Computed values

As2 Ga1 Li1 Na2(110) slab (Cmce), film thickness 9.2 Å
functional: PBE
ionization energy: 4.1 eV

C3 Ta2 Zr1 (Pmmn), point defect V(Ta)^{0} (site 1 of 2), simulation box of 24 atoms
functional: PBE
average nearest-neighbor outward relaxation at the defect site: 0.083 angstrom
largest displacement magnitude among host-lattice atoms: 0.105 angstrom